DFT results

DFT-PBEsol predicts that VSnO₂ [R-3m] has a N(E) within ~0.2 eV of E_F of 0.966 states/eV per atom, an average electron speed at the Fermi level of 2.064 10⁵ m/s, a spin polarisation near the Fermi level of 90.14 % and a maximum atom-resolved spin moment of 1.514 μB. vdW-DF-cx gives B19 MoRh [Pmma] (-2.4% [100] uniaxial strain) a N(E) within ~0.2 eV of E_F of 0.830 states/eV per atom and an average electron speed at the Fermi level of 4.758 10⁵ m/s. r2SCAN+SOC gives TiO [P-62m] a N(E) within ~0.2 eV of E_F of 0.109 states/eV per atom. DFT-HSE06 predicts that InMoN₂ [R-3m] has a N(E) within ~0.2 eV of E_F of 0.401 states/eV per atom and an average electron speed at the Fermi level of 5.530 10⁵ m/s.